DD-RSH-CAM predicts that Mg3CdO4 (Pmmm) (+1.5% uniaxial strain along [100], other dimensions held) has a computed direct band gap of 5.904 eV.